Calculated properties

Sc-Ta-Mo compound ScTaMo2 (space group P2/m, #10), +2% biaxial (001) strain at constant perpendicular cell length by LDA -> DOS near EF (about ±0.2 eV) 1.049 states/eV per atom, average vF 3.866 10⁵ m/s